Calculated properties

DD-PBE0 on HSE06 geometries gives the (Mg_B–V_B) defect complex in boron nitride (BN) in #216 (charge -1, spin 1/2, about C1 symmetry, nucleus: N with 4 B at 1.55 to 1.58 Å, 2.42 Å from the atom with the most spin) (remark: the ground state is unsure) an isotropic ¹⁴N hfcc of 6.62 MHz, a dipolar hyperfine coupling T of ¹⁴N (A∥ = A_iso + 2T) of 2.41 MHz, a CQ(¹⁴N) of 0.17 MHz and a Voronoi spin population of the atom of 0.037 electrons.

PBEsol on HSE06 geometries gives the (Ga_Al–V_Al) defect complex in aluminium nitride (AlN) (charge -1, spin 1, about C1 symmetry, nucleus: N with 3 Al at 1.87 to 1.89 Å, with the most spin) an isotropic ¹⁴N hfcc of 10.3 MHz, a dipolar hyperfine coupling T of ¹⁴N (A∥ = A_iso + 2T) of 14.4 MHz, a CQ(¹⁴N) of 4.10 MHz and a Voronoi spin population of the atom of 0.644 electrons.